First-principles data

an interstitial O2 molecule in amorphous In-Ga-Zn oxide (In:Ga:Zn = 3:1:1) (mean over sites beside voids) was studied in r²SCAN (remark: a learned potential made the glass; not checked against measurements, and a related check on crystals missed), where its effective U parameter (correlation energy) equals 0.18 eV.
Within r²SCAN, a missing oxygen atom near the interface of o-Hf0.5Zr0.5O2(100) on a-SiO2 (5.9 Å into the orthorhombic Hf0.5Zr0.5O2 from interface 1, at a site bonded to 1 Hf + 2 Zr) (remark: one site in one model; the same calculation in HSE06 missed its lab check) is found to have a disproportionation energy U_eff for 2 D^q → D^(q+1) + D^(q−1), q = +1 of 0.51 eV, a disproportionation energy U_eff for 2 D^q → D^(q+1) + D^(q−1), q = 0 of 0.87 eV and a disproportionation energy U_eff for 2 D^q → D^(q+1) + D^(q−1), q = -1 of 0.13 eV.
Within HSE06, substitutional N on the O site in amorphous In-Zn-O (In:Zn = 5:1) (at an O site originally bonded to Zn at 1.93 Å, In at 2.10 Å, In at 2.14 Å) (remark: a learned potential made the glass; not checked against measurements, and a related check on crystals missed; a single hole may be bound too weakly; one site in one model) is found to have an effective U parameter (correlation energy) of -0.23 eV.
Within HISS, an interstitial O2 molecule in 1:3:2 amorphous In-Ga-Zn oxide (ratio In:Ga:Zn) (at a site beside a void where it rests at charge 0 as a triplet O2 molecule, with O bonded to no metal, and O bonded to no metal) (remark: a learned potential made the glass; not checked against measurements, and a related check on crystals missed; one site in one model) is found to have an effective U parameter (correlation energy) of 0.21 eV.
H_i near the SiO2/Si0.75Ge0.25(110) interface, Si0.75Ge0.25 strained to Si (0.6 Å into the Si0.75Ge0.25 from interface 2, bonded to 1 O at charge +1, bonded to 1 Si at charge -1) was studied in HISS (remark: one site in one model; its depth differs with its charge; the same calculation in HSE06 missed its lab check), where its disproportionation energy U_eff for 2 D^q → D^(q+1) + D^(q−1), q = 0 equals -0.51 eV.
Within r²SCAN, self-trapped holes (peroxide, charge state +2) in amorphous In-Ga-O (In:Ga = 2:1) (on atoms within a few Å of an O site at the top of the valence band, originally bonded to In at 2.14 Å, In at 2.19 Å, In at 2.20 Å, In at 2.27 Å) (remark: a learned potential made the glass; not checked against measurements, and a related check on crystals missed; a single hole may be bound too weakly; one site in one model) is found to have an effective U parameter (correlation energy) of -0.44 eV.
C_Si near the 4H-SiC(1-100)/SiO2 interface (2.8 Å into the 4H-SiC from interface 1, at a site bonded to 4 C) was studied in HSE06 (remark: one site in one model; not converged with the cell's size; this method missed its lab check), where its disproportionation energy U_eff for 2 D^q → D^(q+1) + D^(q−1), q = -1 equals -0.13 eV.
Within r²SCAN, O interstitial in amorphous In-Ga-O (In:Ga = 1:2) (at a site where it rests at charge 0 as a peroxide ion, with O bonded to Ga at 2.01 Å, Ga at 2.10 Å, In at 2.45 Å, and O bonded to Ga at 1.94 Å, In at 2.33 Å) (remark: a learned potential made the glass; not checked against measurements, and a related check on crystals missed; a single hole may be bound too weakly; one site in one model) is found to have an effective U parameter (correlation energy) of -0.60 eV.
V_O near the Al2O3/Al0.25Ga0.75N(0001) interface (1.1 Å into the amorphous Al2O3 from interface 2, the N face, (000-1), of Al0.25Ga0.75N against Al2O3, at a site bonded to 3 Al) was studied in HSE06 (remark: one site in one model; the defect moves or rebonds away from this site; not converged with the cell's size; this method missed its lab check), where its disproportionation energy U_eff for 2 D^q → D^(q+1) + D^(q−1), q = -1 equals 0.34 eV.
oxygen interstitial (O_i) in a-In-Ga-Zn-O with In:Ga:Zn = 2:1:1 (at a site where it rests at charge 0 as a peroxide ion, with O bonded to In at 2.25 Å, In at 2.38 Å, In at 2.43 Å, and O bonded to In at 2.27 Å, Ga at 2.34 Å, In at 2.47 Å) was studied in HSE06 (relaxed in HSE06) (remark: a learned potential made the glass; not checked against measurements, and a related check on crystals missed; one site in one model; includes a lasting rearrangement of the glass), where its effective U parameter (correlation energy) equals -0.47 eV.
N occupying the oxygen site in amorphous 2:3:1 In-Ga-Zn oxide (at an O site originally bonded to Ga at 1.86 Å, In at 2.05 Å, Ga at 2.23 Å) was studied in HSE06 (remark: a learned potential made the glass; not checked against measurements, and a related check on crystals missed; a single hole may be bound too weakly; one site in one model; may include the glass's own relaxation), where its effective U parameter (correlation energy) equals -0.53 eV.
Within HISS, an interstitial O2 molecule in 4:1:1 amorphous In-Ga-Zn oxide (ratio In:Ga:Zn) (mean over sites beside voids) (remark: a learned potential made the glass; not checked against measurements, and a related check on crystals missed) is found to have an effective U parameter (correlation energy) of 0.32 eV.
V_O near the HfO2/Si(001) interface (2.7 Å into the amorphous HfO2 from interface 1, the upper (001) face of Si against HfO2, at a site bonded to 3 Hf) was studied in r²SCAN (remark: one site in one model; a nearby site is lower; a lower state of another sort isn't counted; not converged with the cell's size; a lower structure may be missing; the same calculation in HSE06 missed its lab check), where its disproportionation energy U_eff for 2 D^q → D^(q+1) + D^(q−1), q = +1 equals -0.26 eV.
Within HSE06 (relaxed in HSE06), O_i in a-Ga2O3 (at a site where it rests at charge 0 as a peroxide ion, with O bonded to Ga at 1.88 Å, Ga at 2.15 Å, and O bonded to Ga at 1.98 Å, Ga at 2.08 Å) (remark: a learned potential made the glass; not checked against measurements, and a related check on crystals missed; one site in one model) is found to have an effective U parameter (correlation energy) of -0.49 eV.
interstitial O in amorphous InGaZnO4 (cooling rate of 270 × 10¹² K/s) (at a site where it rests at charge 0 as a peroxide ion, with O bonded to Ga at 1.84 Å, Zn at 2.01 Å, and O bonded to In at 2.13 Å) was studied in r²SCAN (remark: a learned potential made the glass; not checked against measurements, and a related check on crystals missed; a single hole may be bound too weakly; one site in one model; a lower form of another sort isn't counted), where its effective U parameter (correlation energy) equals -0.41 eV.
a single O2 molecule in an interstitial position in amorphous 1:1 Ga-Zn oxide (at a site beside a void where it rests at charge 0 as a triplet O2 molecule, with O bonded to no metal, and O bonded to Zn at 2.39 Å) was studied in r²SCAN (remark: a learned potential made the glass; not checked against measurements, and a related check on crystals missed; one site in one model), where its effective U parameter (correlation energy) equals -0.15 eV.